r²SCAN gives a Zn atom (bonded to 5 O at 1.91 to 2.27 Å) in amorphous Ga-Zn oxide (Ga:Zn = 1:5) (defect-free, quenched sample 5) (remark: such values missed their lab check; a learned potential made the glass) an electric quadrupole interaction constant C_Q(⁶⁷Zn) of -27.6 MHz and a quadrupolar asymmetry parameter η_Q of 0.66. HSE06 on r²SCAN geometries gives a Zn atom (bonded to 4 O; to 3 O without the defect; 2.74 Å from the defect) at interstitial H (charge -1; as a hydroxyl; nearest metals Ga at 2.4 Å, Zn at 2.5 Å, Zn at 2.5 Å, Zn at 2.7 Å and Zn at 2.7 Å) in Ga-Zn-O in the amorphous phase (Ga:Zn at. ratio 1:2) (remark: such values missed their lab check; a learned potential made the glass; metals trap two of the electrons, and in HSE06 such forms are almost never as stable as charge +1; includes a lasting rearrangement of the glass) an electric quadrupole interaction constant C_Q(⁶⁷Zn) of 30.8 MHz. r²SCAN gives a Zn atom (bonded to 4 O at 1.88 to 2.07 Å) in In-Zn-O in the amorphous phase (In:Zn at. ratio 1:2) (defect-free, quenched sample 4) (remark: such values missed their lab check; a learned potential made the glass) an electric quadrupole interaction constant C_Q(⁶⁷Zn) of 30.5 MHz and a quadrupolar asymmetry parameter η_Q of 0.70. r²SCAN gives a Zn atom (bonded to 4 O; 2.54 Å from the defect) at an O vacancy holding two H (charge +2; as one H on metal and a hydroxyl; the missing O was bonded to 4 Zn; nearest metals Zn at 1.7 Å, Zn at 2.0 Å, Zn at 2.2 Å, Zn at 2.6 Å and In at 3.1 Å) in amorphous In-Zn oxide (In:Zn = 1:5) (remark: such values missed their lab check; a learned potential made the glass; includes a lasting rearrangement of the glass; the sign means little, as η is near 1) an electric quadrupole interaction constant C_Q(⁶⁷Zn) of -23.8 MHz and a quadrupolar asymmetry parameter η_Q of 0.93.